First-principles data

| Formula | Symmetry | Method | Adsorption energy of O by a learned potential, which relaxed the structure [eV] | Adsorption energy of OH by a learned potential, which relaxed the structure [eV] | Adsorption energy of OOH by a learned potential, which relaxed the structure [eV] |
|---|---|---|---|---|---|
| NaAgFe₂O₄(011̄2) surface | P3̄m1, no. 164 | learned potential, on a structure that it relaxed and DFT didn't | 3.26 | 1.14 | 4.50 |